Within PBEsol, Ca substituting for Bi in zircon-type bismuth vanadate (1 of 6 replaced) is found to have a substitution energy of -2.58 eV.

Within HISS, a neutral N vacancy (site 3 of 4) in Zr7TiN8 (space group P4/mmm) (32-atom cell) is found to have a density of electronic states g(E) within roughly 0.4 eV on either side of the Fermi level of 0.311 states/eV per atom.

Within optB88-vdW, Pb substituting for Sn (next to 6 Se) in TaSn2SSe5 (space group P3m1, No. 156) (1 of 8 replaced) is found to have a density of electronic states g(E) within roughly 0.4 eV on either side of the Fermi level of 0.272 states/eV per atom.

the Y2ScRh3(110) surface (space group P4/mmm, No. 123) (9.3-Å-thick slab) was studied in PET-MAD-S 1.6 (machine-learned potential), where its γ_surf equals 1.43 J m-2.

Within r2SCAN, Be2Zn3SSe4 (space group Imm2, No. 44) is found to have an enthalpy of formation of -0.90 eV atom⁻¹.

the In5GaP6(100) surface (space group C2, No. 5) (6.2-Å-thick slab) was studied in HSE06, where its γ_surf equals 0.75 J m-2.

ordered Mg0.25Zn0.75InAsSe (space group R3m, No. 160) was studied in r2SCAN, where its atomic volume equals 26.3 Å3/atom.

Within HSE12s, the CrRh5(10-10) surface (space group P-62m, No. 189) (16.0-Å-thick slab) is found to have a density of electronic states g(E) within roughly 0.2 eV on either side of the Fermi level of 0.806 states/eV per atom.

Within r²SCAN+D3(BJ)-ATM, V substituting for Ta in a sheet of TaTe2 (1 in 12) (remark: doubtful: the cells may be in different spin or electronic states, so their differences needn't come from the stated change) is found to have a substitution energy of -0.63 eV.

Within GAM, La2Zn3GaGe4 (space group C222) is found to have a density of electronic states g(E) within roughly 0.4 eV on either side of the Fermi level of 0.453 states/eV per atom.

As substituting for Te (site 4 of 4) in a sheet of ordered Zr0.5Ti0.5SeTe (1 of 12 replaced) was studied in r2SCAN, where its lattice parameter a equals 3.765 Å, its lattice constant b equals 13.15 Å, its thickness t measured between outermost atomic centres equals 3.724 Å, its average distance from the dopant site to its 3 nearest neighbors equals 2.555 Å and its ΔA_atom/A_atom equals -0.624 %.

In substituting for Ga (site 3 of 7) in Ga7AlTe2Se6 (space group P3m1) (1 in 28) was studied in rVV10, where its calculated largest energy gap near the Fermi level equals 0.217 eV and its calculated gap between the highest occupied and lowest unoccupied levels equals 0.217 eV.

Within r2SCAN, BeZnTe2 (space group Pmc21, No. 26) is found to have an atomic volume of 25.5 Å3/atom.

the Nb2RuTe4(110) surface (space group C2/m, No. 12) (10.6-Å-thick slab) was studied in HSE06, where its E_vac − E_VBM equals 4.94 eV.

Within PET-OMat-S (machine-learned potential), Mn substituting for Co (site 1 of 3) in Co7B3 (space group P63mc, No. 186) (1 of 28 replaced) is found to have a substitution energy of -0.09 eV.

Within r2SCAN, ordered Cd0.4Hg0.6S0.4Te0.6 (space group R3m, No. 160) is found to have an enthalpy of formation of -0.37 eV atom⁻¹.